First-principles data

## amorphous In-Zn-O with In:Zn = 1:1, In atom (bonded to 6 O; 3.92 Å from the defect) at interstitial H (charge -1; as H on metal; nearest metals In at 1.9 Å, In at 2.0 Å, In at 2.6 Å, In at 3.2 Å and In at 3.5 Å)
HSE06 on r2SCAN geometries results
remark: such values missed their lab check, which had only other elements; a learned potential made the glass; usually not the lowest form at this charge; the sign means little, as η is near 1
C_Q(¹¹⁵In): -85 MHz

## amorphous phase of In-Ga-Zn-O with 2:3:1 cation stoichiometry, In atom (bonded to 5 O; to 6 O without the defect; 2.52 Å from the defect) at an O vacancy (charge +2; the missing O was bonded to 1 In and 2 Ga; nearest metals Ga at 1.9 Å, Ga at 2.3 Å, In at 2.5 Å, In at 3.0 Å and Ga at 3.2 Å)
HSE06 on r2SCAN geometries results
remark: such values missed their lab check, which had only other elements; a learned potential made the glass
C_Q(¹¹⁵In): 212 MHz